DFT results

compound, space group, case, method, result
ScZrAl, P4/nmm, -, optB86b-vdW, density of states within about 0.2 eV of the Fermi level 0.793 states/eV per atom
hexagonal V4InC2Sb, "P-6m2, No. 187", -, HISS+SOC, density of states within about 0.2 eV of the Fermi level 0.358 states/eV per atom
tetragonal SrCuIn3, "I4mm, No. 107", -, MS-PBEl, density of states within about 0.2 eV of the Fermi level 0.366 states/eV per atom
orthorhombic Nb2WCN2, "Amm2, No. 38", +4.5% shear deformation between [010] and [001], HSE06, density of states within about 0.2 eV of the Fermi level 0.083 states/eV per atom; energy relative to the unstrained cell 15.58 meV/atom; shear stress 10.37 GPa
hexagonal NiSn, "P63/mmc, No. 194", "under uniaxial strain of +1.5% in the [0001] direction, other dimensions fixed", PBEsol, "density of states within about 0.2 eV of the Fermi level 0.533 states/eV per atom; mean Fermi velocity 6.873 10⁵ m/s; energy relative to the unstrained cell 2.292 meV/atom; uniaxial stress, positive in tension 2.888 GPa"
cubic MnFe2Si, "Fm-3m, No. 225", +1.5% uniaxial strain parallel to [001], HSE06, density of states within about 0.2 eV of the Fermi level 0.503 states/eV per atom; spin polarisation near the Fermi level -47.14 %; largest spin moment on one atom 3.509 μB
orthorhombic Hf3WCN3, "Amm2, No. 38", -, r²SCAN+D3(BJ)-ATM, density of states within about 0.2 eV of the Fermi level 0.293 states/eV per atom
tetragonal IrPd3Al4, "P4/mmm, No. 123", -, HSE06, density of states within about 0.2 eV of the Fermi level 0.232 states/eV per atom